Computed values

| compound | space group | method | real part of the dielectric function at 633 nm | ε″(633 nm) |
|---|---|---|---|---|
| HfZrCuIn | P4mm | DFT (r2SCAN) | -3.1 | 15 |
| Mo3Cr | Fm-3m | DFT (r2SCAN) | 3.6 | 33 |
| ScNi2B2 | I4/mmm | DFT (r2SCAN) | -8.8 | 15 |
| Ca2Pt4CuSb3 | P-4m2 | DFT (r2SCAN) | -3.3 | 13 |
| LaPd3Al5 | Cmcm | DFT (r2SCAN) | -6.5 | 12 |
| Ag4InBi | F-43m | DFT (r2SCAN) | -6.0 | 22 |
| Hf3TiN4 | R-3m | DFT (r2SCAN) | -14 | 2.6 |
| Ho4RhIn | F-43m | DFT (r2SCAN) | 2.3 | 14 |